Relaxed structures from a DFT study of interstitial Ni at the As core of the Lomer edge dislocation in GaAs (F-43m)

They can include metastable forms and reference structures, such as a clean host or a free molecule. Learned potentials proposed many of the starting structures, and made any amorphous part.

The defect in the dipole's cell (As280Ga280Ni, charge +2), relaxed in r2SCAN:
561
Lattice="19.9079 -20.1493 -2.0116 19.9108 20.1493 1.9971 0 0 16.0337" pbc="T T T"
Ga 19.969 -17.995 -0.003
As 22.055 -16.559 -0.011
As 18.094 -16.496 -0.017
Ga 24.439 -12.287 -0.012
Ga 20.457 -12.236 -0.004
Ga 16.552 -12.134 -0.008
Ga 12.634 -11.974 -0.007
As 26.515 -10.89 -0.011
As 22.466 -10.806 -0.009
As 10.616 -10.669 -0.005
As 14.64 -10.671 -0.009
As 18.539 -10.749 -0.009
Ga 8.62 -6.674 -0.001
Ga 12.601 -6.673 -0.009
Ga 16.509 -6.562 -0.01
Ga 20.379 -6.477 -0.009
Ga 24.385 -6.471 -0.01
Ga 28.464 -6.389 -0.01
Ga 32.562 -6.402 -0.005
As 10.613 -5.365 -0.004
As 6.714 -5.225 -0.001
As 14.51 -5.224 -0.006
As 18.365 -5.036 -0.008
As 22.325 -5.027 -0.009
As 26.359 -4.977 -0.01
As 34.667 -5.003 -0.004
As 30.514 -4.87 -0.01
Ga 9.392 -1.244 -0.005
Ga 11.826 -1.246 0
Ga 5.547 -0.824 -0.003
Ga 15.678 -0.825 -0.004
Ga 1.537 -0.73 0.008
Ga 19.696 -0.744 -0.006
Ga 23.732 -0.7 -0.008
Ga 33.183 -0.664 0.008
Ga 37.321 -0.68 0.018
Ga 27.82 -0.621 -0.011
As 19.547 -19.399 1.994
Ga 18.297 -15.088 1.996
Ga 22.266 -15.138 1.994
As 20.334 -13.668 1.992
As 24.352 -13.74 1.992
As 16.476 -13.514 1.993
Ga 18.542 -9.358 1.994
Ga 22.467 -9.364 1.995
Ga 26.503 -9.4 1.993
Ga 10.615 -9.328 1.999
Ga 14.635 -9.327 1.994
As 8.604 -8.014 2.003
As 12.626 -8.013 1.996
As 16.586 -7.929 1.995
As 20.48 -7.899 1.995
As 24.472 -7.929 1.995
As 28.51 -7.885 1.994
Ga 10.605 -4.035 2
Ga 6.831 -3.865 2.005
Ga 14.387 -3.863 1.996
Ga 18.167 -3.626 1.996
Ga 22.138 -3.597 1.996
Ga 26.224 -3.523 1.994
Ga 34.803 -3.533 1.988
Ga 30.506 -3.383 2
As 8.782 -2.518 1.997
As 12.436 -2.521 2.007
As 5.107 -2.215 2
As 16.115 -2.215 2.001
As 20.054 -2.147 1.998
As 24.063 -2.117 1.996
As 32.792 -2.051 2.009
As 36.972 -2.117 1.986
As 28.222 -2.025 1.994
Ga 8.187 1.904 1.998
Ga 13.039 1.901 2.004
Ga 4.061 2.098 2.001
Ga 17.175 2.091 2.002
Ga 21.194 2.143 1.999
Ga 25.133 2.205 1.997
Ga 35.957 2.214 2.011
Ga 28.793 2.686 1.993
Ga 32.265 2.674 1.985
As 10.615 3.098 2.001
As 6.245 3.461 1.997
As 14.989 3.453 2.005
As 19.098 3.577 2.003
As 23.072 3.636 2.001
As 26.77 3.938 1.996
As 34.291 3.926 1.987
As 30.534 4.277 1.99
Ga 8.602 7.711 2.001
Ga 12.63 7.71 2.002
Ga 16.703 7.855 2.003
Ga 20.694 7.893 2.002
Ga 24.589 8.009 1.999
Ga 28.51 8.172 1.993
As 10.615 9.232 2.002
As 14.626 9.255 2.002
As 18.681 9.327 2.002
As 22.603 9.394 2
As 26.503 9.473 1.998
Ga 24.626 13.585 1.999
Ga 16.751 13.672 1.999
Ga 20.756 13.668 2
As 18.81 15.123 1.996
As 22.769 15.112 1.996
Ga 19.949 -18.001 3.997
As 22.043 -16.565 3.995
As 18.071 -16.508 3.997
Ga 24.439 -12.286 3.995
Ga 20.449 -12.246 3.996
Ga 16.552 -12.139 3.998
Ga 12.635 -11.977 4.001
As 26.514 -10.891 3.996
As 18.537 -10.751 3.997
As 22.461 -10.812 3.996
As 10.617 -10.67 4.003
As 14.64 -10.674 3.998
Ga 8.621 -6.673 4.008
Ga 12.601 -6.672 3.999
Ga 16.509 -6.561 3.998
Ga 20.38 -6.476 3.998
Ga 24.387 -6.469 3.998
Ga 28.465 -6.391 4
Ga 32.574 -6.39 3.998
As 10.613 -5.364 4.005
As 6.714 -5.225 4.007
As 14.51 -5.223 4.002
As 18.366 -5.035 4.001
As 22.326 -5.027 4
As 26.361 -4.977 3.998
As 34.686 -4.983 3.997
As 30.516 -4.871 4.002
Ga 9.392 -1.243 4.004
Ga 11.826 -1.246 4.008
Ga 5.544 -0.825 4.005
Ga 15.679 -0.825 4.004
Ga 1.532 -0.741 4.007
Ga 19.698 -0.744 4.002
Ga 23.736 -0.7 4.001
Ga 37.315 -0.698 3.994
Ga 27.824 -0.623 3.998
Ga 33.215 -0.629 3.997
As 7.741 0.521 4
As 13.484 0.517 4.01
As 3.67 0.694 4.003
As 17.559 0.69 4.006
As 21.592 0.744 4.003
As 25.628 0.819 4.002
As 35.421 0.816 3.996
As 29.282 1.347 3.996
As 31.769 1.347 3.995
Ga 10.616 4.627 4.005
Ga 6.407 4.905 4.003
Ga 14.824 4.899 4.008
Ga 18.879 5 4.007
Ga 22.849 5.051 4.005
Ga 26.678 5.309 4
Ga 34.375 5.305 3.99
Ga 30.529 5.577 3.994
As 8.583 6.205 4.005
As 12.649 6.203 4.006
As 16.791 6.4 4.008
As 20.811 6.47 4.007
As 24.664 6.634 4.003
As 28.519 6.84 3.998
As 32.537 6.84 3.993
Ga 10.612 10.734 4.008
Ga 14.636 10.745 4.006
Ga 18.677 10.773 4.006
Ga 22.598 10.786 4.005
Ga 26.504 10.818 4.002
As 16.671 12.213 4.005
As 20.659 12.246 4.004
As 24.553 12.217 4.002
As 12.621 12.257 4.01
Ga 22.967 16.523 4.001
Ga 18.998 16.557 3.998
As 21.082 18.004 3.999
As 19.547 -19.399 6.001
Ga 18.297 -15.088 5.997
Ga 22.266 -15.138 5.996
As 20.334 -13.668 5.999
As 24.352 -13.741 5.997
As 16.476 -13.514 6.003
Ga 18.542 -9.357 6
Ga 22.467 -9.364 5.998
Ga 26.502 -9.402 6.001
Ga 10.615 -9.328 6.007
Ga 14.635 -9.327 6
As 8.604 -8.014 6.011
As 12.626 -8.013 6.004
As 16.586 -7.929 6.002
As 20.48 -7.899 6.002
As 24.472 -7.929 6
As 28.509 -7.888 6.002
Ga 10.606 -4.035 6.008
Ga 6.832 -3.865 6.013
Ga 14.388 -3.863 6.004
Ga 18.168 -3.626 6.005
Ga 22.139 -3.597 6.004
Ga 26.227 -3.523 6.003
Ga 34.821 -3.526 6
Ga 30.517 -3.373 6.001
As 8.782 -2.519 6.005
As 12.437 -2.52 6.015
As 5.108 -2.216 6.009
As 16.116 -2.215 6.009
As 20.055 -2.147 6.007
As 24.065 -2.117 6.005
As 36.984 -2.12 5.997
As 28.226 -2.024 6.003
As 32.818 -2.031 6
Ga 8.184 1.904 6.006
Ga 13.039 1.901 6.013
Ga 4.053 2.096 6.008
Ga 17.176 2.091 6.01
Ga 21.194 2.143 6.008
Ga 25.133 2.204 6.006
Ga 35.92 2.207 5.996
Ga 28.793 2.683 6.001
Ga 32.261 2.683 6
As 10.614 3.097 6.009
As 6.24 3.459 6.005
As 14.989 3.453 6.014
As 19.098 3.577 6.012
As 23.072 3.636 6.009
As 26.771 3.936 6.004
As 34.282 3.938 5.998
As 30.527 4.281 6.001
Ga 8.601 7.71 6.009
Ga 12.631 7.709 6.01
Ga 16.703 7.855 6.012
Ga 20.694 7.893 6.011
Ga 24.589 8.01 6.007
Ga 28.51 8.172 6.003
As 10.615 9.231 6.011
As 14.627 9.255 6.01
As 18.682 9.327 6.011
As 22.602 9.395 6.009
As 26.502 9.474 6.006
Ga 24.627 13.584 6.007
Ga 16.756 13.674 6.008
Ga 20.758 13.671 6.007
As 18.811 15.123 6.004
As 22.772 15.111 6.005
Ga 19.969 -17.995 7.998
As 22.054 -16.559 8
As 18.094 -16.496 8.01
Ga 24.439 -12.288 8.003
Ga 20.457 -12.236 7.996
Ga 16.552 -12.133 8.003
Ga 12.634 -11.974 8.009
As 26.514 -10.892 8.005
As 22.466 -10.807 8.001
As 10.616 -10.669 8.012
As 14.64 -10.671 8.005
As 18.539 -10.749 8.004
Ga 8.621 -6.674 8.016
Ga 12.602 -6.673 8.008
Ga 16.509 -6.562 8.006
Ga 20.38 -6.477 8.006
Ga 24.386 -6.471 8.005
Ga 28.465 -6.391 8.003
Ga 32.574 -6.39 8.004
As 10.613 -5.365 8.013
As 6.715 -5.226 8.016
As 14.511 -5.224 8.01
As 18.366 -5.036 8.009
As 22.326 -5.027 8.008
As 26.36 -4.978 8.006
As 34.686 -4.983 8.003
As 30.516 -4.871 8.001
Ga 9.392 -1.243 8.011
Ga 11.826 -1.245 8.016
Ga 5.544 -0.825 8.013
Ga 15.679 -0.825 8.012
Ga 1.532 -0.741 8.013
Ga 19.698 -0.744 8.011
Ga 23.736 -0.7 8.009
Ga 37.315 -0.698 7.999
Ga 27.824 -0.623 8.008
Ga 33.215 -0.629 8.002
As 7.741 0.521 8.009
As 13.484 0.517 8.019
As 3.67 0.694 8.012
As 17.559 0.69 8.015
As 21.592 0.744 8.012
As 25.628 0.818 8.01
As 35.421 0.816 7.997
As 29.282 1.347 8.007
As 31.769 1.347 8.005
Ga 10.616 4.627 8.013
Ga 6.406 4.904 8.009
Ga 14.824 4.899 8.016
Ga 18.879 5 8.015
Ga 22.849 5.051 8.013
Ga 26.678 5.309 8.007
Ga 34.374 5.305 8.004
Ga 30.528 5.577 8.007
As 8.582 6.204 8.012
As 12.649 6.203 8.014
As 16.791 6.399 8.016
As 20.811 6.47 8.015
As 24.664 6.634 8.011
As 28.519 6.84 8.008
As 32.537 6.84 8.004
Ga 10.614 10.737 8.013
Ga 14.637 10.746 8.014
Ga 18.677 10.775 8.014
Ga 22.597 10.788 8.013
Ga 26.504 10.818 8.011
As 16.671 12.214 8.013
As 20.658 12.249 8.012
As 24.553 12.216 8.011
As 12.626 12.263 8.013
Ga 22.968 16.522 8.01
Ga 19.002 16.55 8.01
As 21.083 18.002 8.007
As 19.554 -19.387 9.997
Ga 18.321 -15.052 9.996
Ga 22.269 -15.141 10.008
As 24.354 -13.741 10.007
As 20.354 -13.649 10.001
As 16.479 -13.507 10.008
Ga 18.542 -9.358 10.009
Ga 22.466 -9.365 10.008
Ga 26.503 -9.401 10.009
Ga 10.615 -9.328 10.016
Ga 14.636 -9.327 10.01
As 8.604 -8.015 10.021
As 12.627 -8.013 10.013
As 16.586 -7.929 10.011
As 20.48 -7.899 10.01
As 24.471 -7.929 10.009
As 28.51 -7.886 10.009
Ga 10.606 -4.035 10.017
Ga 6.832 -3.865 10.021
Ga 14.388 -3.864 10.012
Ga 18.167 -3.626 10.013
Ga 22.138 -3.598 10.012
Ga 26.224 -3.524 10.011
Ga 34.803 -3.533 10.011
Ga 30.506 -3.383 10.003
As 8.782 -2.518 10.013
As 12.437 -2.521 10.023
As 5.108 -2.215 10.017
As 16.116 -2.215 10.017
As 20.054 -2.147 10.015
As 24.063 -2.117 10.013
As 32.792 -2.051 9.99
As 36.972 -2.116 10.006
As 28.222 -2.026 10.012
Ga 8.187 1.904 10.014
Ga 13.039 1.901 10.021
Ga 4.061 2.098 10.014
Ga 17.175 2.091 10.018
Ga 21.194 2.143 10.016
Ga 25.133 2.205 10.015
Ga 35.957 2.215 9.98
Ga 28.792 2.686 10.01
Ga 32.265 2.674 10.015
As 10.615 3.098 10.017
As 6.245 3.461 10.013
As 14.989 3.453 10.022
As 19.098 3.577 10.02
As 23.072 3.636 10.017
As 26.77 3.938 10.011
As 34.291 3.927 10.008
As 30.534 4.277 10.011
Ga 8.601 7.71 10.015
Ga 12.631 7.709 10.018
Ga 16.703 7.855 10.02
Ga 20.694 7.893 10.019
Ga 24.589 8.01 10.015
Ga 28.51 8.172 10.013
As 10.615 9.231 10.016
As 14.627 9.255 10.018
As 18.682 9.327 10.019
As 22.602 9.395 10.017
As 26.503 9.473 10.016
Ga 24.627 13.584 10.016
Ga 16.756 13.674 10.017
Ga 20.757 13.671 10.017
As 18.811 15.124 10.018
As 22.771 15.111 10.014
Ga 19.951 -18.001 12.014
As 22.048 -16.565 12.012
As 18.136 -16.432 12.013
Ga 24.44 -12.287 12.012
Ga 20.456 -12.237 12.013
Ga 16.554 -12.134 12.014
Ga 12.637 -11.976 12.018
As 26.516 -10.89 12.013
As 22.467 -10.807 12.013
As 10.618 -10.671 12.02
As 14.641 -10.672 12.015
As 18.539 -10.749 12.014
Ga 8.62 -6.673 12.025
Ga 12.601 -6.672 12.016
Ga 16.509 -6.562 12.015
Ga 20.379 -6.477 12.015
Ga 24.385 -6.471 12.014
Ga 28.464 -6.39 12.013
Ga 32.562 -6.402 12.007
As 10.613 -5.364 12.021
As 6.714 -5.225 12.024
As 14.51 -5.224 12.019
As 18.365 -5.036 12.017
As 22.325 -5.027 12.016
As 26.359 -4.978 12.015
As 34.667 -5.003 12.004
As 30.513 -4.87 12.012
Ga 9.392 -1.244 12.02
Ga 11.826 -1.246 12.024
Ga 5.547 -0.824 12.021
Ga 15.679 -0.826 12.021
Ga 1.537 -0.729 12.012
Ga 19.696 -0.744 12.019
Ga 23.732 -0.7 12.018
Ga 33.184 -0.664 11.991
Ga 37.322 -0.68 11.974
Ga 27.82 -0.621 12.016
As 7.743 0.522 12.017
As 13.484 0.517 12.027
As 3.676 0.698 12.019
As 17.559 0.69 12.023
As 21.59 0.744 12.02
As 25.624 0.817 12.019
As 35.31 0.833 11.968
As 31.758 1.327 12.01
As 29.27 1.35 12.014
Ga 10.617 4.627 12.021
Ga 6.409 4.905 12.018
Ga 14.824 4.899 12.025
Ga 18.879 5 12.024
Ga 22.849 5.051 12.021
Ga 26.679 5.309 12.016
Ga 34.38 5.309 12.005
Ga 30.532 5.574 12.017
As 8.584 6.205 12.02
As 12.65 6.203 12.022
As 16.791 6.4 12.025
As 20.811 6.47 12.023
As 24.664 6.634 12.019
As 28.522 6.837 12.017
As 32.539 6.841 12.009
Ga 10.611 10.734 12.019
Ga 14.635 10.745 12.022
Ga 18.677 10.773 12.023
Ga 22.597 10.787 12.022
Ga 26.504 10.819 12.02
As 16.671 12.213 12.021
As 20.658 12.246 12.02
As 24.552 12.217 12.02
As 12.621 12.257 12.016
Ga 22.968 16.523 12.018
Ga 18.998 16.557 12.024
As 21.082 18.004 12.015
As 19.553 -19.388 14.031
Ga 18.322 -15.052 14.03
Ga 22.269 -15.14 14.016
As 24.355 -13.741 14.016
As 20.354 -13.649 14.024
As 16.479 -13.507 14.021
Ga 18.542 -9.358 14.019
Ga 22.466 -9.365 14.019
Ga 26.503 -9.401 14.018
Ga 10.615 -9.328 14.024
Ga 14.636 -9.328 14.019
As 8.604 -8.014 14.028
As 12.627 -8.013 14.021
As 16.586 -7.929 14.02
As 20.48 -7.899 14.02
As 24.471 -7.929 14.019
As 28.51 -7.885 14.018
Ga 10.604 -4.035 14.025
Ga 6.831 -3.865 14.03
Ga 14.387 -3.864 14.021
Ga 18.166 -3.627 14.021
Ga 22.137 -3.598 14.021
Ga 34.775 -3.572 14.017
Ga 26.224 -3.523 14.019
Ga 30.514 -3.379 14.018
As 8.781 -2.518 14.022
As 12.436 -2.521 14.032
As 5.108 -2.214 14.025
As 16.115 -2.215 14.026
As 36.942 -2.212 14.011
As 20.053 -2.147 14.023
As 24.062 -2.117 14.022
As 28.222 -2.026 14.02
As 32.797 -2.046 14.016
Ni 36.179 0.02 14.013
Ga 8.187 1.904 14.023
Ga 13.04 1.901 14.029
Ga 4.061 2.1 14.025
Ga 17.175 2.091 14.027
Ga 21.193 2.143 14.024
Ga 25.133 2.205 14.023
Ga 35.997 2.333 14.014
Ga 32.266 2.649 14.017
Ga 28.792 2.689 14.018
As 10.616 3.098 14.026
As 6.246 3.462 14.022
As 14.989 3.453 14.03
As 19.098 3.577 14.028
As 23.072 3.636 14.026
As 26.769 3.94 14.02
As 34.269 3.941 14.014
As 30.544 4.268 14.017
Ga 8.602 7.711 14.025
Ga 12.63 7.71 14.026
Ga 16.703 7.855 14.028
Ga 20.694 7.893 14.027
Ga 24.59 8.009 14.024
Ga 28.51 8.172 14.02
As 10.615 9.232 14.025
As 14.626 9.255 14.026
As 18.681 9.327 14.027
As 22.603 9.394 14.025
As 26.503 9.473 14.023
Ga 24.627 13.585 14.025
Ga 16.751 13.672 14.026
Ga 20.756 13.669 14.024
As 18.81 15.124 14.026
As 22.769 15.111 14.022
As 7.743 0.522 16.026
As 13.484 0.517 16.036
As 3.676 0.698 16.029
As 17.559 0.69 16.031
As 21.59 0.744 16.029
As 25.624 0.817 16.027
As 31.758 1.328 16.024
As 29.27 1.35 16.022
Ga 10.617 4.628 16.03
Ga 6.41 4.906 16.028
Ga 14.824 4.899 16.033
Ga 18.879 5 16.032
Ga 22.85 5.051 16.03
Ga 26.679 5.309 16.026
Ga 34.38 5.309 16.023
Ga 30.532 5.574 16.018
As 8.585 6.206 16.029
As 12.649 6.204 16.031
As 16.791 6.4 16.033
As 20.811 6.47 16.032
As 24.664 6.634 16.028
As 28.522 6.837 16.023
As 32.54 6.841 16.021
Ga 10.612 10.735 16.03
Ga 14.633 10.745 16.03
Ga 18.677 10.773 16.031
Ga 22.598 10.786 16.03
Ga 26.504 10.819 16.028
As 16.669 12.211 16.03
As 20.658 12.246 16.029
As 24.553 12.216 16.028
As 12.62 12.259 16.03
Ga 22.969 16.523 16.026
Ga 19.047 16.557 16.028
As 21.094 18.024 16.024
As 35.309 0.833 16.059
